Calculated properties

Q: What does rev-vdW-DF2 give for monoclinic V2S5 (P2_1/m)?
A: The average volume per atom is 19.9 Å3/atom.

Task: estimate the MS2 result for SrTeWO6 (P3) (remark: doubtful: it includes the strain energy of another functional's geometry).
Answer: formation enthalpy -2.08 eV atom⁻¹

Task: estimate the SCAN+rVV10 result for TiTe3 (P4/mmm) (+2% biaxial strain in the (110) plane).
Answer: net spin moment 0.49 μ_B/atom

Q: What does WC give for TaMnNi2 (P4/mmm)?
A: The N(E) within ~0.2 eV of EF is 0.533 states/eV per atom, the mean carrier speed at the Fermi energy is 3.544 10⁵ m/s, the spin polarisation near the Fermi level is -60.33 % and the highest spin magnetic moment among all atomic sites is 1.921 μ_B.